Calculated properties

crystal, symmetry, theory, calculated energy band gap [eV]
monoclinic C12H14N2O4S, Pc, r²SCAN+rVV10, 3.03